anatase cell of 32 TiO<sub>2</sub> units in which aluminum replaces 2 of the titanium atoms and 1 oxygen atom is missing, lowest arrangement found, stress-free, space group C2/m, the ideal anatase cell's axes a ≤ b
functional: PBEsol on r2SCAN+rVV10 geometries
remark: not checked against measurements
mean Born effective charge of O along a: -3.15 e
mean Born effective charge of O along b: -3.07 e
mean Born effective charge of O along c: -2.77 e

periodically repeated stack of (001)-oriented TiO<sub>2</sub> and HfO<sub>2</sub> layers on a common anatase lattice, 2 and 1 cation planes in turn, stress-free, space group C2/c, the ideal anatase cell's axes a ≤ b
functional: PBEsol on r2SCAN+rVV10 geometries
remark: not checked against measurements
mean Born effective charge of O along a: -2.92 e
mean Born effective charge of O along b: -2.92 e
mean Born effective charge of O along c: -2.67 e

perovskite SrTiO3 with 2 Ca for Sr and 2 Hf for Ti in 8 formula units, one quasi-random cell, stress-free, space group P1, pseudocubic axes a ≤ b ≤ c
functional: PBEsol on r2SCAN+rVV10 geometries
remark: not checked against measurements
mean Born effective charge of O along a: -3.01 e
mean Born effective charge of O along b: -3.01 e
mean Born effective charge of O along c: -2.83 e

perovskite-structured PbTiO<sub>3</sub>, (110) film at -2% biaxial strain, space group Pm, pseudocubic axes a ≤ b
functional: PBEsol on r2SCAN+rVV10 geometries
remark: not checked against measurements
mean Born effective charge of O along a: -3.36 e
mean Born effective charge of O along b: -3.05 e
mean Born effective charge of O along c: -3.36 e